First-principles data

alpha-AlCuCl<sub>4</sub> by r²SCAN+rVV10 → volumetric mass density 2.75 g/cc, energy relative to competing phases 7 meV per atom, crystal binding energy relative to isolated atoms 3.63 eV atom⁻¹
monoclinic Mg(HCO<sub>2</sub>)<sub>2</sub> (space group P2<sub>1</sub>/c, no. 14) by r2SCAN → volumetric mass density 2.09 g/cc, energy relative to competing phases 156 meV per atom, crystal binding energy relative to isolated atoms 5.08 eV atom⁻¹
orthorhombic IrSr<sub>2</sub>N<sub>3</sub> (space group Immm, no. 71) by rev-vdW-DF2 → volumetric mass density 7.16 g/cc, energy relative to competing phases 189 meV per atom, DOS at the Fermi level 0.75 per eV per atom
BaAl2 (space group Fd-3m) by BEEF-vdW → volumetric mass density 4.13 g/cc, DOS at the Fermi level 0.59 per eV per atom
tetragonal AlKTe<sub>2</sub> (space group I4/mcm, no. 140) by r²SCAN+rVV10 → volumetric mass density 4.21 g/cc, energy relative to competing phases -84 meV per atom, crystal binding energy relative to isolated atoms 3.37 eV atom⁻¹
orthorhombic ScCl<sub>2</sub>F (space group Immm, no. 71) by r2SCAN → volumetric mass density 2.46 g/cc, energy relative to competing phases 1 meV per atom
Hf3TcNi2Sb3 (space group I-4m2) by r2SCAN → volumetric mass density 10.50 g/cc, crystal binding energy relative to isolated atoms 5.30 eV atom⁻¹, DOS at the Fermi level 0.138 per eV per atom
cubic Ga<sub>2</sub>PtMg (space group Fm-3m, no. 225) by r2SCAN → volumetric mass density 9.48 g/cc, energy relative to competing phases 295 meV per atom, crystal binding energy relative to isolated atoms 3.61 eV atom⁻¹, DOS at the Fermi level 0.47 per eV per atom
tetragonal Nb<sub>2</sub>Se (space group P4/nmm, no. 129) by r²SCAN+D4 → volumetric mass density 7.62 g/cc, energy relative to competing phases 6 meV per atom, DOS at the Fermi level 0.63 per eV per atom
rhombohedral ZrAl<sub>4</sub>N<sub>5</sub> (space group R3m, no. 160) by r2SCAN → volumetric mass density 4.11 g/cc, energy relative to competing phases 87 meV per atom, crystal binding energy relative to isolated atoms 6.00 eV atom⁻¹, DOS at the Fermi level 0.04 per eV per atom
WO2I2 (space group Imm2) by r²SCAN+D4 → volumetric mass density 6.29 g/cc, energy relative to competing phases -28 meV per atom [measured: WO2I2 (monoclinic): density = 6.39 g/cm³ (298 K)]
orthorhombic AlPtZr (space group Pnma, no. 62) by r2SCAN → volumetric mass density 9.79 g/cc, energy relative to competing phases 9 meV per atom, crystal binding energy relative to isolated atoms 6.12 eV atom⁻¹, DOS at the Fermi level 0.50 per eV per atom